First-principles data

a-Si3N4 slab terminated by NH2 (4.3 nm⁻²) and NH (4.3 nm⁻²), MoCl5 adsorbed on a full inhibitor layer of pinacolborane (bound by HBpin + H* → BC6H12O2* + H2; 1.7 per nm²), less one molecule per cell,, 1.16 nm² of surface per supercell by r2SCAN+rVV10 (remark: one patch of a glass that a learned potential made; the slab has a lower form) -> shortest distance from the molecule's Cl to the surface's H 2.38 angstrom, shortest distance from the molecule's Mo to the surface's N 2.34 angstrom, height of the precursor Mo atom above the topmost heavy atom of the undisturbed layer -2.1 angstrom, net charge of the adsorbed molecule by Bader charge analysis -0.43 e
amorphous SiO2 with 4.1×10¹⁴ OH/cm², HfCl4 adsorbed on a full inhibitor layer of 2,2,6,6-tetramethyl-3,5-heptanedione (enol) (bound by Hthd + OH* → C11H19O2* + H2O; 1.4 per nm²), less one molecule per cell,, 1.45 nm² of surface per supercell by r2SCAN+rVV10 (remark: one patch of a glass that a learned potential made; the slab has a lower form) -> shortest distance from the molecule's Cl to the surface's H 2.27 angstrom, shortest distance from the molecule's Hf to the surface's O 2.26 angstrom, height of the precursor Hf atom above the topmost heavy atom of the undisturbed layer -2.3 angstrom, net charge of the adsorbed molecule by Bader charge analysis -0.07 e
amorphous Al2O3 with 7.2×10¹⁴ OH/cm², MoO2Cl2 adsorbed on a full inhibitor layer of butylamine (bound by BuNH2 + OH* → C4H10N* + H2O; 3.6 per nm²), 1.11 nm² of surface per supercell by r2SCAN+rVV10 (remark: one patch of a glass that a learned potential made; the slab has a lower form) -> shortest distance from the molecule's Cl to the surface's H 2.33 angstrom, shortest distance from the molecule's Mo to the surface's O 2.19 angstrom, height of the precursor Mo atom above the topmost heavy atom of the undisturbed layer -2.2 angstrom, net charge of the adsorbed molecule by Bader charge analysis -0.13 e
amorphous HfO2 with 6.7×10¹⁴ OH/cm², trichloro(cyclopentadienyl)hafnium adsorbed on a full inhibitor layer of bis(dimethylamino)dimethylsilane (bound by SiMe2(NMe2)2 + H* → SiC4H12N* + C2H7N; 1.7 per nm²), 1.19 nm² of surface per supercell by r2SCAN+rVV10 (remark: one patch of a glass that a learned potential made) -> shortest distance from the molecule's Cl to the surface's H 2.77 angstrom, height of the precursor Hf atom above the topmost heavy atom of the undisturbed layer 0.9 angstrom, net charge of the adsorbed molecule by Bader charge analysis 0.00 e